Computed values

triclinic Hf3Lu2O12Sc2 [P-1, #2] was studied in r²SCAN, where its G equals 83 GPa and its E-modulus equals 217 GPa.
Within HSE06, with r2SCAN's spin-orbit correction, cristobalite-like germanium(IV) selenide [I-42d, #122] is found to have a computed band gap energy Eg of the photodiode material of 2.31 eV.
tetragonal beryllium arsenide [P42/nmc, #137] (temperature: 900, bands: hse06, carriers: holes, doping: 19) was studied in AMSET without the carriers' screening of phonons (r2SCAN's bands fitted to HSE06's, with spin-orbit coupling), where its Seebeck coefficient calculated with AMSET at 900 K and a hole concentration of 10¹⁹ cm⁻³ equals 398 μV/K, its AMSET-calculated p-type power factor maximized over carrier concentration at 900 K equals 28.0 μW/(cm K²), its AMSET best-axis power factor S²σ at optimal hole doping at 900 K equals 29.8 μW/(cm K²), its AMSET p-type PF_best/PF_worst at 900 K and the optimal doping for the best axis equals 1.2 and its figure of merit zT at 900 K and optimal hole doping, using an assumed value of κl equals 1.27.
Within HSE06, monoclinic CuMoO7W [C2, #5] is found to have a computed band gap Eg of 2.79 eV.
Within r²SCAN, a (10-1)-oriented monoclinic B4FeMnNi2 surface [Pm, #6] is found to have a specific surface energy of 2.37 J/m2.
Within r2SCANh, rhombohedral Ge3Hf4O16Rb4 [R3m, #160] (remark: without LO-TO splitting) is found to have an ω_max(Γ) of 856 1/cm.
Within r2SCAN+rVV10, cubic CsO6Sb2 [Fd-3m, #227] is found to have a G of 67 GPa and an E-modulus of 169 GPa.
monoclinic ordered CsIn0.5Ga0.5Te2 [Cc, #9] was studied in r2SCAN+rVV10, where its κL along a at room temperature (BTE, r2SCAN) equals 0.30 W/m·K, its b-axis lattice thermal conductivity at room temperature from the Boltzmann transport equation with r2SCAN equals 0.31 W/m·K, its κph ∥ c (300 K, BTE, r2SCAN) equals 0.18 W/m·K, its MFP below which phonons contribute 50% of κ_lat at room temperature (r²SCAN, BTE) equals 12.8 nm, its r2SCAN-BTE orientationally averaged lattice thermal conductivity at room temperature in the isotopically pure limit equals 0.26 W/m·K and its four-phonon contribution to the total scattering rate of heat-carrying phonons at room temperature (BTE, r2SCAN) equals 23.9 %.
Within r²SCAN, tetragonal GeLi2P4Zn3 [I-42m, #121] is found to have a cell volume per atom of 17.4 Å3/atom.
Within r2SCANh, tetragonal CrGeO6Ru [P42nm, #102] is found to have a computed Eg (direct) of 1.01 eV, a mass density of 6.02 g cm⁻³ and an energy relative to competing phases of 10 meV/atom.
Within r²SCAN, orthorhombic Co2LuSi2 [Pbcm, #57] is found to have a highest magnetic moment on any atom of 0.77 μB, a magnetic polarization J of 0.04 T, a magnitude of the spin polarisation P at the Fermi energy of 17 % and a lowest energy among non-FM spin configurations, referenced to FM of -4 meV per magnetic atom.
Within r2SCAN+U, a (001)-oriented orthorhombic Fe2GaLiO8Rh2 surface [P212121, #19] is found to have a specific surface energy of 1.56 J/m2.
Within r2SCAN+rVV10, coloradoite (mercury(II) telluride) is found to have an E_f of -0.16 eV/atom. As measured, it has a formation enthalpy of -33.9 kJ/mol (298 K).
a (100)-oriented cubic AsNSrTh surface [F-43m, #216] was studied in r2SCAN+rVV10, where its specific surface energy equals 0.60 J/m2.
rhombohedral KNbS2 [R3m, #160] was studied in G0W0@r2SCAN, with spin-orbit coupling where it matters, averaged at 300 K, over all directions, where its average electron effective mass (G0W0) equals 0.69 m0.
The (102) surface of La2MoO6 [I41/acd] was studied in r²SCAN, where its specific surface energy equals 0.80 J/m2.